formula; case; theory; remark; stable charge state with the Fermi level at the VBM of monolayer WS2 [e]; lowest-energy charge state when the Fermi level is at the conduction band edge of the WS2 monolayer [e]
an O vacancy with added 2 H near the interface of amorphous HfO2 on monolayer WS2; 1.1 Å into the amorphous HfO2 from interface 1; HISS; "one site in one model; shallow levels aren't counted; the passivant doesn't stay bonded at the defect; the defect moves or rebonds away from this site"; 4; 2